When nitrogen at a Σ7 (321)[-111] symmetrical tilt grain boundary in body-centered cubic molybdenum (interstitial solute, N/A = 5.38 nm⁻²) is calculated with r2SCAN + Landauer transport (remark: this method missed its lab check on pure metals' clean boundaries; the solute changed the boundary's structure; may not be converged), the specific resistance added to the clean boundary's is 0.317 fΩ m², the specific resistance is 1.08 fΩ m², the mean electron reflection probability is 56.4 % and the Landauer conductance per area is 0.5203 ×10¹⁵ S/m².
When the tungsten-containing Σ = 3 (111)[1-10] symmetrical tilt (coherent twin) boundary in face-centred cubic Cu (substituted for Cu, areal solute concentration 6.02 atoms/nm²) is calculated with r2SCAN + Landauer transport (remark: this method missed its lab check on pure metals' clean boundaries; the solute hardly binds there; the solute's site lies off the boundary plane; may not be converged), the specific resistance added to the clean boundary's is 1.34 fΩ m², the specific resistance is 1.36 fΩ m², the mean electron reflection probability is 60.4 % and the Landauer conductance per area is 0.4424 ×10¹⁵ S/m².
We ran LAK + Landauer transport on the boron-containing Σ = 3 (111)[1-10] symmetrical tilt (coherent twin) boundary in face-centred cubic Rh (interstitial solute, N/A = 5.33 nm⁻²) (remark: the same calculation in r2SCAN missed its lab check on pure metals' clean boundaries; the solute hardly binds there; the solute's site lies off the boundary plane; may not be converged) and found that its specific resistance added to the clean boundary's is 0.143 fΩ m², its specific resistance is 0.210 fΩ m², its mean electron reflection probability is 32.0 % and its Landauer conductance per area is 1.519 ×10¹⁵ S/m².
We ran PBEsol + Landauer transport on C substituting for Si at the (101) twin boundary in C54 TiSi2 (2.49 solute atoms per nm², with a the shortest axis and c the longest) (remark: the same calculation in r2SCAN missed its lab check on pure metals' clean boundaries; may not be converged) and found that its specific resistance added to the clean boundary's is 0.262 fΩ m², its specific resistance is 1.23 fΩ m², its mean electron reflection probability is 44.2 % and its Landauer conductance per area is 0.3587 ×10¹⁵ S/m².
We ran LAK + Landauer transport on hcp Ru asymmetric 22° GB (10 -9 -1 7)/(5 -11 6 7) with interstitial C (site at rank 53 of 101 in descending stability according to a machine-learned interatomic potential, solute atoms per area 0.84 nm⁻²) (remark: the same calculation in r2SCAN missed its lab check on pure metals' clean boundaries) and found that its specific resistance added to the clean boundary's is 0.040 fΩ m², its specific resistance is 0.704 fΩ m², its mean electron reflection probability (incident from the (10 -9 -1 7) grain) is 52.3 %, its mean electron reflection probability (incident from the (5 -11 6 7) grain) is 53.4 % and its Landauer conductance per area is 0.7506 ×10¹⁵ S/m².
We ran PBEsol + Landauer transport on the Σ5 (310)[001] symmetric tilt GB in CsCl-type RuAl with Co on Al sites (3.55 solute atoms/nm²) (remark: the same calculation in r2SCAN missed its lab check on pure metals' clean boundaries; what a magnetic solute adds depends strongly on the functional; may not be converged) and found that its specific resistance added to the clean boundary's is 0.12 fΩ m², its specific resistance is 2.37 fΩ m², its mean electron reflection probability is 75.7 % and its Landauer conductance per area is 0.3196 ×10¹⁵ S/m².
We ran PBEsol + Landauer transport on Co in the Σ = 5 (210) symmetric tilt boundary of fcc Ir, tilt axis [001] (substituted for Ir, areal solute concentration 3.03 atoms/nm²) (remark: the same calculation in r2SCAN missed its lab check on pure metals' clean boundaries; what a magnetic solute adds depends strongly on the functional; may not be converged) and found that its specific resistance added to the clean boundary's is 0.103 fΩ m², its specific resistance is 0.551 fΩ m², its mean electron reflection probability is 53.2 % and its Landauer conductance per area is 0.9659 ×10¹⁵ S/m².
When the Σ5 (310)[001] symmetric tilt GB in CsCl-type NiAl with Cl on Ni sites (3.86 solute atoms/nm²) is calculated with PBEsol + Landauer transport (remark: the same calculation in r2SCAN missed its lab check on pure metals' clean boundaries; the solute changed the boundary's structure), the specific resistance added to the clean boundary's is 0.486 fΩ m², the specific resistance is 1.04 fΩ m², the mean electron reflection probability is 51.2 % and the Landauer conductance per area is 0.4912 ×10¹⁵ S/m².